Task: estimate the ωB97M-V//ωB97X-D3(BJ) result for gaseous BCl2(NH2) (name: aminodichloroborane) (remark: the ion is at best metastable).
Answer: B 2p share of the extra electron's orbital in the relaxed anion 34 %, B 2s share of the extra electron's orbital in the relaxed anion 19 %, Cl 3p share of the extra electron's orbital in the relaxed anion 14 %, N 2p share of the extra electron's orbital in the relaxed anion 11 %, share of the extra electron's orbital in the relaxed anion that lies outside the free atoms' occupied shells 21 % and root-mean-square radius of the extra electron's orbital in the relaxed anion 2.2 Å

Q: What does ωB97M-V//ωB97X-D3(BJ) give for gaseous B(CH2tBu)Cl2 (name: dichloro(neopentyl)borane)?
A: The B 2p share of the extra electron's orbital in the relaxed anion is 45 %, the Cl 3p share of the extra electron's orbital in the relaxed anion is 17 %, the B 2s share of the extra electron's orbital in the relaxed anion is 12 %, the H 1s share of the extra electron's orbital in the relaxed anion is 6 %, the share of the extra electron's orbital in the relaxed anion that lies outside the free atoms' occupied shells is 16 % and the root-mean-square radius of the extra electron's orbital in the relaxed anion is 1.9 Å.

Q: What does ωB97M-V//ωB97X-D3(BJ) give for gaseous B(SiH3) (name: (silyl)boron)?
A: The B 2p share of the extra electron's orbital in the relaxed anion is 82 %, the H 1s share of the extra electron's orbital in the relaxed anion is 9 %, the share of the extra electron's orbital in the relaxed anion that lies outside the free atoms' occupied shells is 5 % and the root-mean-square radius of the extra electron's orbital in the relaxed anion is 1.9 Å.